Calculated properties

Zn5SeTe4 (100) (I-4m2) (slab thickness = 6.4 Å) was studied in HSE06, where its electron affinity χ equals 3.37 eV. The (11-20) surface of SrMg2P2 (P-3m1) (12.8 Å film) was studied in LAK, where its electron affinity χ equals 2.35 eV. Pb5Se2Te3 (100) (I4/mmm) (slab thickness = 8.9 Å) was studied in r²SCAN+rVV10, where its electron affinity χ equals 3.85 eV. The (010) surface of ScBi2S4Cl (C2/m) (3.9 Å film) was studied in r²SCAN+D3(BJ)-ATM, where its electron affinity χ equals 4.16 eV.